First-principles data

[DFT-r2SCAN] Bi₂IrO₆ (Pc), neutral iridium vacancy defect, Ir-rich limit: energy of formation = 4.78 eV
[DFT-r2SCAN] palladium(II) disulfate (P2₁/c), neutral oxygen vacancy defect, 4e (0.25, 0.75, 0.71), O-rich environment: energy of formation = 2.37 eV
[DFT-r2SCAN] MgMo2O7 (P21/c), neutral O vacancy, site 4e at 0.2 0.62 0.91, O-rich: energy of formation = 4.09 eV
[DFT-r2SCAN] RbZn₄(BO₃)₃ (P2/c), neutral zinc vacancy defect, 4g position, fractional coordinates 0.49, 0.15, 0.12, Zn-rich chemical potential: energy of formation = 6.11 eV
[DFT-r2SCAN] Cu₁₁V₆O₂₆ (P1̄), neutral vanadium vacancy defect, 2i, frac. coords. 0.43 0.09 0.25, μ_V at the V-rich limit: energy of formation = 10.48 eV
[DFT-r2SCAN] CaLa₂Cu₂O₆ (I4/mmm), neutral oxygen vacancy defect, 8g position, fractional coordinates 0, 0.5, 0.08, O-rich chemical potential: energy of formation = 3.04 eV
[DFT-r2SCAN] Nb₂Pt₃ (Immm), neutral platinum vacancy defect, 4i, frac. coords. 0 0 0.2, μ_Pt at the Pt-rich limit: energy of formation = 2.44 eV
[DFT-r2SCAN] ordered W₀.₅Mo₀.₅ (Fd3̄m), neutral molybdenum vacancy defect, Mo-rich limit: energy of formation = 3.29 eV
[r2SCAN+rVV10] ordered CuAlTe₁.₅Se₀.₅ (C2), neutral copper vacancy defect, Cu-rich limit: energy of formation = 0.18 eV
[DFT-r2SCAN] scheelite zirconium germanate, neutral germanium vacancy defect, Ge-rich limit: energy of formation = 10.44 eV
[r2SCAN+rVV10] AgInTeSe (I2₁2₁2₁), neutral selenium vacancy defect, Se-rich limit: energy of formation = 2.17 eV
[DFT-r2SCAN] BaAg₂SnS₄ (I222), neutral tin vacancy defect, Sn-rich limit: energy of formation = 3.22 eV
[DFT-r2SCAN] barium pentatitanate (P2₁/c), neutral oxygen vacancy defect, 4e (0.51, 0.57, 0.11), O-rich environment: energy of formation = 4.87 eV
[DFT-r2SCAN] La2O2(SO4) (C2/c), neutral S vacancy, S-rich: energy of formation = 8.98 eV
[DFT-r2SCAN] KSc₂F₇ (Cmmm), neutral potassium vacancy defect, K-rich limit: energy of formation = 7.74 eV
[DFT-r2SCAN] TaIr (Pmma), neutral iridium vacancy defect, 2f site (0.25, 0.5, 0.54), under Ir-rich conditions: energy of formation = 3.20 eV
[DFT-r2SCAN] calcium thiogallate (Cccm), neutral calcium vacancy defect, Ca-rich limit: energy of formation = 7.51 eV
[DFT-r2SCAN] high-pressure delta-vanadium(V) oxide, neutral oxygen vacancy defect, 8f site at (0.11, 0.44, 0.98), O-rich conditions: energy of formation = 2.18 eV
[DFT-r2SCAN] Zr3O (R32), neutral Zr vacancy, site 9d at 0.34 0 0, Zr-rich: energy of formation = 2.93 eV
[DFT-r2SCAN] Sr₃SeF₃ (R3̄), neutral fluorine vacancy defect, F-rich limit: energy of formation = 6.45 eV
[DFT-r2SCAN] barium aluminum niobate (Fm3̄m), neutral niobium vacancy defect, Nb-rich limit: energy of formation = 15.44 eV
[DFT-r2SCAN] A15 trimolybdenum silicide (Pm3̄n), neutral molybdenum vacancy defect, Mo-rich limit: energy of formation = 2.43 eV
[DFT-r2SCAN] CaIrSn2 (Cmcm), neutral Sn vacancy, Sn-rich: energy of formation = 1.74 eV
[DFT-r2SCAN] CaAg₁₁Zn (C2/m), neutral zinc vacancy defect, Zn-rich limit: energy of formation = 0.94 eV
[DFT-r2SCAN] calcium tin oxide (Pnma), neutral calcium vacancy defect, Ca-rich limit: energy of formation = 10.40 eV
[DFT-r2SCAN] WCoP (Pnma), neutral tungsten vacancy defect, W-rich limit: energy of formation = -0.05 eV
[DFT-r2SCAN] Ba₃Ta₆Si₄O₂₆ (P6̄2m), neutral silicon vacancy defect, Si-rich limit: energy of formation = 13.10 eV
[DFT-r2SCAN] Ta₄NbC₄ (I4/m), neutral niobium vacancy defect, Nb-rich limit: energy of formation = 2.94 eV
[r2SCAN+rVV10] C₁₆H₁₂Ag₂N₈ (P1̄), neutral hydrogen vacancy defect, 2i, frac. coords. 0.2 0.92 0.56, μ_H at the H-rich limit: energy of formation = 1.66 eV
[DFT-r2SCAN] Sc₉Mg₃O₂ (P3̄m1), neutral magnesium vacancy defect, 2d (1/3, 2/3, z) with z = 0.66, Mg-rich chemical potentials: energy of formation = 2.70 eV
[DFT-r2SCAN] TiAuAl (P6₃/mmc), neutral titanium vacancy defect, Ti-rich limit: energy of formation = 1.39 eV
[DFT-r2SCAN] powellite (calcium molybdate), neutral molybdenum vacancy defect, Mo-rich limit: energy of formation = 12.33 eV